[HSE06] tetragonal V₅B₂C (space group I4/mcm): elastic constant C33 = 524.5 GPa, elastic constant C44 = 232.3 GPa, Poisson's ratio (Hill average) = 0.195
[GGA-PBEsol] tetragonal intermetallic MoPd₁₂Au₃ (space group P4/mmm), neutral Pd-site vacancy (VPd) (site 2 of 5), 32-atom cell: density of states within about 0.4 eV of the Fermi level = 1.105 states/eV per atom
[r²SCAN] cubic perovskite rubidium magnesium trichloride, substitutional Pb on the Mg site (PbMg), 1 in 7: substitution energy = 2.90 eV
[r²SCAN] antifluorite Mg2Ge (space group Fm-3m), As substituting for Mg, 1 in 32 (remark: doubtful): net spin moment of the cell = 0.250 μB, largest spin moment on one atom = 0.057 μB
[r²SCAN] orthorhombic intermetallic La₄PdAg₃ (space group Pmm2), neutral Ag-site vacancy (VAg) (site 1 of 3), 32-atom cell: density of states within about 0.4 eV of the Fermi level = 0.969 states/eV per atom
[LDA] kagome-staircase nickel orthovanadate, substitutional Hf on the vanadium site (Hf_{V}), 1 in 4: net spin moment of the cell = 11 μB, largest spin moment on one atom = 1.439 μB
[HISS] VTaCSe₂, freestanding sheet (remark: doubtful): work function = 5.02 eV
[HSE06] Mg2VO4 (space group Fd-3m), Ir substituting for Mg, 1 in 8: density of states within about 0.4 eV of the Fermi level = 0.066 states/eV per atom, spin polarisation near the Fermi level = 100 %, net spin moment of the cell = 5 μB, largest spin moment on one atom = 1.267 μB
[HSE06] LaPt4 (space group I4/mmm): highest zone-centre vibration of the computed cell = 184.5 cm⁻¹
[HSE06] orthorhombic barium tantalum ruthenium oxide (Ba₂TaRuO₆) (space group Cmmm): density of states within about 0.4 eV of the Fermi level = 0.057 states/eV per atom, spin polarisation near the Fermi level = -99.92 %, largest spin moment on one atom = 0.663 μB
[PET-OMat-S (machine-learned potential)] tetragonal InGa₄As₂Sb₃ (space group I4̄m2), substitutional Sn on the Sb site (SnSb) (next to 4 Ga), 1 in 15: substitution energy = 0.56 eV
[HSE06] wurtz-kesterite CZSiS, substitutional Ag on the Cu site (AgCu) (site 2 of 2), 1 in 8: calculated widest gap near the Fermi level = 3.001 eV, calculated gap between filled and empty levels = 3.001 eV [experiment: undoped Cu2ZnSiS4 (wurtz-stannite, Pmn21): band gap 2.97 eV (300 K, indirect)]
[GGA-PBEsol] rhombohedral Mo₄CoGaSe₂S₆ (space group R3m): net magnetic moment = 0.13 μB per atom
[SOGGA11-X] monoclinic Cd₂ZnHg₃S₃Se₃ (space group Cm): onset of strong absorption (10 per μm) = 3.238 eV, reflectance at 589 nm = 17.96 %, refractive index at 589 nm = 2.471, extinction coefficient at 589 nm = 0.000, refractive index at 193 nm = 2.290, extinction coefficient at 193 nm = 0.988
[BLYP] magnesium yttrium arsenide (Mg₂YAs₂), (112̄0)-oriented slab, about 11 Å thick (on the ordered crystal's own axes), with In for the outermost Mg: density of states within about 0.2 eV of the Fermi level = 0.320 states/eV per atom
[optB88-vdW] Ge2Bi2Te5 (space group P1), neutral Te vacancy (site 6 of 10), 36-atom cell: calculated widest gap near the Fermi level = 0.301 eV, calculated gap between filled and empty levels = 0.301 eV
[GGA-PBEsol] orthorhombic intermetallic TiNbMo₄ (space group Cmmm): elastic Debye temperature = 443.2 K
[rev-vdW-DF2] monoclinic Sn₃S₅Se (space group Cm): volume = 23.6 Å³ per atom
[rSCAN] tetragonal lithium silver gallium sulfide (LiAgGa₂S₄) (space group I4̄): formation energy = -0.93 eV per atom
[r²SCAN+rVV10] D019 WIr₃ (0001), 8.8 Å film: density of states within about 0.2 eV of the Fermi level = 0.688 states/eV per atom
[r²SCAN] tetragonal intermetallic Co₃NiCu₃ (space group I4mm): density of states within about 0.2 eV of the Fermi level = 0.725 states/eV per atom, spin polarisation near the Fermi level = -60.19 %, largest spin moment on one atom = 1.967 μB
[MACE-MPA-0 (machine-learned potential)] trigonal titanium tantalum indium carbide (Ti₃TaIn₂C₂) (space group P3m1): lowest optical phonon at the zone centre (negative if imaginary) = 57.88 cm⁻¹
[vdW-DF2] orthorhombic Ga₅As₃Te₃ (space group Pmm2), substitutional Cd on the Ga site (CdGa) (next to 3 As and 1 Te), 1 in 15: density of states within about 0.4 eV of the Fermi level = 0.131 states/eV per atom
[HISS+SOC] TiRuRhZn, (110) film, about 9 Å thick, with Ir for the outermost Rh: density of states within about 0.2 eV of the Fermi level = 0.416 states/eV per atom